Calculated properties

Crystal; Symmetry; System; Functional; Remark; Result
Lu-doped m-ZrO2 (P21/c), 6.25 cat% Lu, with 1.56% compensating O vacancies; -; stress-free, Zr30Lu2O63 SQS supercell, one configuration; HSE06 on r²SCAN+rVV10 geometries; not checked against measurements; "highest filled level relative to the polar Pca21 phase's (aligned at the anions) -0.01 eV; lowest empty level relative to the polar Pca21 phase's (aligned at the anions) 0.17 eV"
Si(100)-(2×1), with one H on each dimer atom; -; "etch step (*Si)2SiF2 + HF(g) + NH3(g) → (*Si)SiF3 + *SiH + NH3(g) (HF breaking the Si-Si back bond, with NH3 as the proton's relay; once the site has reacted with 1 HF), 1.18 nm² cell"; RPBE//r²SCAN+rVV10; r2SCAN+rVV10 missed its lab check on barriers; "activation barrier (from the adsorbed state) 0.81 eV; transition-state energy (relative to the separated reactants) 0.52 eV; reverse barrier (from the adsorbed products) 1.16 eV"
gas-phase reaction MoHCl4 → MoCl3 + HCl; -; -; transition-state theory on r²SCAN-D4//PBE0-D3(BJ); "not checked against measurements; the products need a change of spin"; "log10 of the high-pressure rate constant in s⁻¹ (200 °C) 1.0; log10 of the high-pressure rate constant in s⁻¹ (300 °C) 3.3; log10 of the high-pressure rate constant in s⁻¹ (400 °C) 4.9"
gas-phase dissociative ionization e⁻ + GaMe2(OMe) → GaMe(OMe) + CH3⁺ + 2 e⁻; -; -; CCSD(T)//ωB97X-D3(BJ); not checked against measurements; thermochemical threshold energy at 0 K 13.04 eV
cubic gallium arsenide (GaAs); F-43m, no. 216; substitutional Mn on the Ga site at the Ga-core 30° Shockley partial, Burgers vector 1/6⟨112⟩, line along ⟨110⟩, glide plane (111), core structure: glide set, with its core atoms paired along the line, one defect per 16.0 Å of line; HSE06 on r²SCAN geometries; "not checked against measurements; includes the potential of a charged line, which depends on the cell"; transition level above the bulk valence band (+1/-1, at the core) 0.65 eV
amorphous HfO2 with 6.7 OH per nm²; -; "reaction O-H* + MoCl5 → O-MoCl4* + HCl at a full inhibitor layer of butylphosphonic acid (bound by BuPO3H2 + OH* → PC4H10O3* + H2O; 3.3 per nm²), less one molecule per cell,, 1.19 nm² cell, gas at 10 Pa"; transition-state theory on rev-vdW-DF2//r²SCAN+rVV10; "not checked against measurements; from a constrained structure, not a true saddle; one patch of a glass that a learned potential made; with estimated vibrations"; "Arrhenius activation energy of the reaction from the adsorbed state (400 °C) 0.55 eV; log10 of the rate constant of the reaction from the adsorbed state in s⁻¹ (400 °C) 9.1; log10 of the reaction probability per collision (400 °C) -1.5"
gas-phase dissociative electron attachment e⁻ + SiMe2(SiH3) → SiMe(SiH3)⁻ + CH3; -; -; r²SCAN-D4//ωB97X-D3(BJ); not checked against measurements; thermochemical threshold energy at 0 K 1.42 eV
structural model 2 of SiO2 on (110)-oriented Si; -; "Si atom (bonded to 3 Si at 2.36 to 2.42 Å; 0.0 Å from the defect's centre; 0.9 Å into the Si from the interface) at a Si dangling bond (backed by three Si, a centre of the Pb family) (charge -1; 0.9 Å into the Si from the interface) in a stack"; HSE06 ΔSCF; "atoms' shifts narrowly missed their lab check; one small model of the interface; the frozen core made Si's shifts 12% too large in test molecules"; core-level Si 2p binding-energy shift (relative to the mean line inside the Si without the defect) -1.52 eV
SiH2(NEt2)2 adsorbed on 4H-SiC(0001), with one OH on each top Si atom; -; 0.56 intact molecules per nm²; rev-vdW-DF2//r²SCAN+rVV10; "not checked against measurements; an idealized termination"; adsorption energy (negative if bound) -0.55 eV
the aqueous conversion of [In(C3H5O3)(H2O)4]²⁺ (octahedral, singlet, ligand bound by 1 alcohol OH and 1 carboxyl O, protonated at coordinated alcohol O) to [In(C3H5O3)(H2O)6]²⁺ (capped trigonal prismatic, singlet, ligand bound by 1 carboxyl O, protonated at alcohol O); -; "balanced by liquid water; ligand, in any protonation state: L-lactate"; ωB97M-V/SMD//B3LYP-D4 with no outer waters; not checked against measurements; standard Gibbs energy change at 25 °C 30.4 kJ/mol
the aqueous cleavage of the Ga-N bond of Ga(OH)2(H2O)-NHGa(OH)2(H2O) (a cluster model of GaN) by water (helped by NH3); -; 3 further explicit waters, etchant at 1 mol/L, hydrolysis; ωB97M-V/SMD//B3LYP-D4; "this method missed its lab check; includes the metal's uptake of water; the metal may hold too few waters; forms with a further bridge, which can be much lower, were left out"; "electronic energy of the reactant complex relative to the separated reactants -112.4 kJ/mol; electronic energy of the transition state relative to the separated reactants (Ga-N breaks) -40.0 kJ/mol; electronic energy of the product complex relative to the separated reactants -112.8 kJ/mol"
α-alumina; -; substitutional Se impurity at the O site (Se_O), net spin moment: 0 μB for charge +2, 1 μB for charge +1; DFT (r2SCAN); "one charge is never the lowest (negative U); a lower electronic state was found; such values missed their lab check"; "relaxation energy (charge +2, from the geometry of charge +1) 1.71 eV; relaxation energy (charge +1, from the geometry of charge +2) 2.65 eV"
fluorinated wurtzite ZnO(10-10), with 11.9 F per nm²; -; "surface Zn atom (bonded to 3 F and O, and to Cl of the adsorbate; 1.4 Å below the adsorbate-free surface's top heavy atom; Zn-F 1.93 to 2.13 Å, Zn-O 2.05 Å, Zn-adsorbate Cl 2.30 Å) beside reacted HfCl4 (split into Cl3Hf (on F, O and Zn) and Cl (on Zn)), coverage 0.75 per nm²"; PBEsol ΔSCF on r²SCAN+rVV10 geometries; "its lab check passed, but had no case like this; the surface is metastable, as it has a lower form; its calibration, in a metal, may not carry over; other products may be lower"; core-level Zn 2p3/2 binding energy (from the vacuum level of the adsorbate-free surface, calibrated to one measured line) 1028.66 eV
CH3NCH2 on N/Ti-terminated TiN(100); -; -; optB88-vdW//rev-vdW-DF2; the same calculation in rev-vdW-DF2 missed its lab check; "adsorption energy (negative if bound) -1.13 eV; formation energy (against CH4(g), NH3(g) and H2(g)) 1.92 eV"
zb-ZnO:Ca with Ca on 33.3% of cation sites; -; stress-free, Zn32Ca16O48 SQS supercell, one configuration; r²SCAN+rVV10; not checked against measurements; lattice constant a 4.732 Å
amorphous In-Ga oxide (In:Ga = 1:1); -; "O atom (bonded to 4 In; to 3 In without the defect; 3.02 Å from the defect) at an O vacancy holding one H (charge -1; as H on metal; the missing O was bonded to 3 In and 1 Ga; nearest metals Ga at 1.7 Å, In at 1.8 Å, In at 2.5 Å, Ga at 3.6 Å and Ga at 3.7 Å)"; HSE06 on r²SCAN geometries; "such values missed their lab check; a learned potential made the glass; metals trap two of the electrons, and in HSE06 such forms are almost never as stable as charge +1"; quadrupole coupling C_Q of ¹⁷O -3.46 MHz
NbI3 adsorbed on Si-terminated NbSi2(10-12); -; -; r²SCAN+rVV10//rev-vdW-DF2; "the same calculation in rev-vdW-DF2 missed its lab check; the surface itself rearranges"; "adsorption energy (negative if bound) -5.14 eV; formation energy (against Nb(s), HI(g) and H2(g)) -5.75 eV"
the gas-phase dissociative electron attachment e⁻ + Rh(PF3)4 → Rh(PF3)3⁻ + PF3; -; -; PBE0-D3(BJ)//ωB97X-D3(BJ); not checked against measurements; thermochemical threshold energy at 0 K -1.75 eV
dissociative electron ionisation of isolated CH2SH (products: CH2, SH⁺, 2 e⁻); -; parent molecule: sulfanylmethyl radical; PBE0-D3(BJ)//ωB97X-D3(BJ); not checked against measurements; thermochemical threshold energy at 0 K 14.22 eV
wurtzite AlN co-doped with Be (12.5% of cation sites) and Ti (12.5% of cation sites); -; zero stress, single Al36Be6Ti6N48 SQS, monodomain state; r²SCAN+rVV10; -; "clamped-ion piezoelectric constant e33 -0.54 C/m²; internal-strain part of the piezoelectric constant e33 2.70 C/m²; clamped-ion elastic constant C33 441 GPa"
cubic carbon (C); Fd-3m, no. 227; Nb on a lattice site (Nb_C), most stable configuration of each charge state; hybrid DFT (HSE06); -; "relaxation volume (charge 0) 15.0 Å³; slope of the formation energy with tensile biaxial strain in the (001) plane (charge 0, minimum over orientations) -819 meV/%; slope of the formation energy with tensile biaxial strain in the (001) plane (charge 0, maximum over orientations) -693 meV/%; slope of the formation energy with tensile strain under uniaxial stress along [110] (charge 0, minimum over orientations) -405 meV/%; slope of the formation energy with tensile strain under uniaxial stress along [110] (charge 0, maximum over orientations) -343 meV/%"
bare C54-TiSi2(001); -; "surface Ti atom (bonded to H and 8 Si, and to C and Al of the adsorbate; 0.1 Å above the adsorbate-free surface's top heavy atom) beside reacted AlMe2Cl (inserted into a surface bond), coverage 0.64 per nm²"; r²SCAN+rVV10; "the thin slab distorts; the surface is metastable, as it has a lower form; other products may be lower"; "bond length Ti-H 2.16 Å; shortest bond length Ti-Si 2.54 Å; longest bond length Ti-Si 2.92 Å; bond length Ti-C (to the adsorbate) 2.60 Å; bond length Ti-Al (to the adsorbate) 2.89 Å"
gaseous hydrogen cyanide (HCN); -; C atom (bonded to H and N), single molecule in vacuum; PBEsol ΔSCF on r²SCAN+rVV10 geometries; -; "core-level C 1s binding energy (from the vacuum level, calibrated to one measured line) 293.56 eV; core-level C 1s binding-energy shift (relative to C bonded to 4 H in gaseous CH4) 2.72 eV"
a parallel bilayer of WSe2 sliding from AbA BcB to AbA CaC stacking; -; at -4% biaxial strain, sites lettered from the bottom, anions in capitals; DFT (LDA); not checked against measurements; "2D elastic constant C11 of one layer 184.3 N/m; 2D elastic constant C12 of one layer 30.7 N/m"